According to DFT-r2SCAN, BaSnS3 (Pnma) has a total magnetic moment per atom of 0.0 Bohr magnetons per atom.

At the r²SCAN+rVV10 level, TlSbSe2 (Cm) shows a total magnetic moment per atom of 0.0 Bohr magnetons per atom.

At the DFT-PBEsol level, InSn4 (Cmmm) shows a total magnetic moment per atom of 0.0 Bohr magnetons per atom.

At the vdW-DF-cx level, Sn2TaS2 (R3m) shows a total magnetic moment per atom of 0.0 Bohr magnetons per atom.

According to DFT (LDA), YSiB3O8 (P212121) has a total magnetic moment per atom of 0.0 Bohr magnetons per atom.

At the DFT-HSE06 level, AgCuSe (Cmme) shows a total magnetic moment per atom of 0.0 Bohr magnetons per atom.

At the vdW-DF3-opt2 level, RbPdP (P4/nmm) shows a total magnetic moment per atom of 0.0 Bohr magnetons per atom.

At the DFT-r2SCAN level, Ba(SCN)2 (C2/c) shows a total magnetic moment per atom of 0.0 Bohr magnetons per atom.